DFT results

Crystal, Symmetry, Case, Functional, Remark, Result
NaIO2F2, Cmcm, -, LAK, doubtful, hole effective mass (harmonic mean over directions) 1.857 m0
vacancy-ordered double perovskite caesium hexachloroplumbate(IV), -, +1.5% strain applied along the [111] axis, PBE+D3(BJ), doubtful, hole effective mass (harmonic mean over directions) 2.145 m0
W4SeS7, Cm, -3% biaxial strain in the (100) plane, r²SCAN+D3(BJ), -, hole effective mass (harmonic mean over directions) 0.820 m0; energy relative to the unstrained structure 34.12 meV atom⁻¹; mean in-plane stress σ∥ (positive = tensile) -10.26 GPa
cubic strontium titanium trioxide, Pm-3m, under an applied pressure of 5 GPa, rev-vdW-DF2, doubtful, hole effective mass (harmonic mean over directions) 1.111 m0